DFT results

| Formula | Space group | Case | Functional | Remark | Result |
|---|---|---|---|---|---|
| MnFe4Co2 | Fmm2 | +1.6% equibiaxial strain in (001) | MEAM (force field) | - | ΔE vs. the undeformed cell 5.923 meV per atom; average in-plane normal stress (+ tensile, − compressive) 4.935 GPa |
| InAu2Sb3 | Imm2 | - | PET-MAD-S 1.6 (machine-learned potential) | - | Voigt–Reuss–Hill shear modulus 12.55 GPa; E_VRH 35.25 GPa; Poisson's ratio (Voigt–Reuss–Hill average) 0.404; longitudinal acoustic velocity (polycrystalline average) 3.005 km/s; aggregate shear-wave velocity V_S 1.207 km/s; elastic Debye temperature θ_D 133.9 K |
| Ba3ZrTi2O9 | Cmm2 | +0.8% equibiaxial strain in (100) | DFT-PBEsol | doubtful | hole effective mass m_h* harmonically averaged over directions 1.240 m_e |
| CuAl | P-6m2 | uniaxially strained by -2.25% along [0001] | EAM (force field) | - | lowest optical phonon frequency at Γ (imaginary shown as negative) 161.6 cm-1 |